Simulation summary

Within DFT-r2SCAN, ordered InTe$_{0.5}$S$_{0.5}$ (R3m, rhombohedral) is found to have a calculated electronic band gap of 0.00 eV.